[PET-OMat-S (machine-learned potential)] YSi3 (space group I4/mmm), Yb on the Y site (site 1 of 2), 1-in-8 replacement: substitution energy = 0.1 eV
[HSE12s] MgCa2S3 (space group P-3m1), Cl on the S site (next to 6 Ca), 1-in-12 replacement (remark: doubtful): net spin moment of the cell = 0.500 μB, largest spin moment on one atom = 0.021 μB
[DFT (r2SCAN)] MnTiSc2Si2 (space group P-4m2), Fe on the Mn site, 1-in-4 replacement (remark: doubtful): lattice constant a = 3.837 Å, lattice constant c = 7.036 Å, mean distance from the doped site to its 8 nearest neighbours = 2.631 Å, change in volume per atom = -0.556 %
[hybrid DFT (HSE06)] CdPb4S5(0 0 1) surface (space group I4/m), 8.8 Å thin film: mean distance to the nearest neighbour = 2.743 Å, distance between the film's outermost nuclei = 5.840 Å, shortest distance between two atoms = 2.570 Å
[hybrid DFT (HSE06)] ordered Cd0.75Zn0.25S0.25Se0.75 (space group P3m1), Bi on the Se site (site 2 of 3), 1-in-12 replacement (remark: doubtful: a missing or small moment may come from starting with too little spin, or none): calculated widest gap near the Fermi level = 0.311 eV, net spin moment of the cell = 0.000 μB, largest spin moment on one atom = 0.000 μB
[hybrid DFT (HSE06)] ZrRb2ClBr5 (space group I4mm), neutral Cl vacancy, 36-atom simulation cell: calculated widest gap near the Fermi level = 3.058 eV, net spin moment of the cell = 1 μB, largest spin moment on one atom = 0.601 μB
[r2SCAN+D4] LiBrF4 (space group I-4): calculated widest gap near the Fermi level = 3.807 eV, calculated gap between filled and empty levels = 3.807 eV
[HISS] Pt4Ni3Co (space group P1) (remark: doubtful: it includes the strain energy of another functional's geometry): energy of mixing from NiPt and CoPt in the C2/m structure = -16.17 meV/atom